DFT results

Calculations on the (103) surface of Ag2HgSiSe4 (I-42m) (outermost layer Se, subsurface Si and, on the other side, outermost layer Ag, subsurface Se) with r²SCAN+rVV10 yield a surface energy γ̄ (mean of top and bottom surfaces) of 0.43 J/m^2 and an average tensile surface stress (τ11 + τ22)/2 of 0.3 N/m.